DFT results

Crystal	Case	Functional	Remark	Result
gaseous MoCl4(NEt2)	name: tetrachloro(diethylamido)molybdenum	r²SCAN-D4//ωB97X-D3(BJ)	not checked against measurements	IE_v 7.86 eV; EA_v 2.47 eV; adiabatic electron affinity E_ea 3.27 eV; vertical electron detachment energy of the anion 3.36 eV
gaseous CoCp2	name: bis(cyclopentadienyl)cobalt	B2GP-PLYP-D3(BJ)//ωB97X-D3(BJ)	the double hybrid and the other functionals disagree; a ground state's spin is unsure	IE_v 4.68 eV
gaseous HOCl	name: hypochlorous acid	CCSD(T)//ωB97X-D3(BJ)	not checked against measurements	IE_v 11.22 eV; AIE 11.06 eV; adiabatic electron affinity (anion is a weakly bound complex of fragments) 1.98 eV; negative-ion vertical detachment energy (ion made up of loosely held fragments) 4.40 eV
gaseous Ge(OH)(hfac)	name: (hexafluoroacetylacetonato)(hydroxo)germanium	PBE0-D3(BJ)//ωB97X-D3(BJ)	not checked against measurements	IE_v 9.69 eV; AIE 8.96 eV; EA_v 1.55 eV; adiabatic electron affinity E_ea 2.24 eV; vertical electron detachment energy of the anion 2.86 eV
gaseous SiMe2F(NHSiMe3)	name: fluorodimethyl(trimethylsilylamino)silane	PBE0-D3(BJ)//ωB97X-D3(BJ)	not checked against measurements	IE_v 9.04 eV; AIE 8.36 eV
gaseous AlCl2(dmae)	name: dichloro(2-dimethylaminoethoxo)aluminium	ωB97M-V//ωB97X-D3(BJ)	not checked against measurements	IE_v 9.96 eV; AIE 9.31 eV
gaseous Mg(tBu)Cl	name: (tert-butyl)chloromagnesium	B2GP-PLYP-D3(BJ)//ωB97X-D3(BJ)	not checked against measurements	IE_v 8.39 eV; AIE 7.65 eV; EA_v 0.06 eV; adiabatic electron affinity E_ea 0.67 eV; vertical electron detachment energy of the anion 1.22 eV
gaseous Hf(NMe2)3	name: tris(dimethylamido)hafnium	B2GP-PLYP-D3(BJ)//ωB97X-D3(BJ)	not checked against measurements	IE_v 5.33 eV; AIE 5.17 eV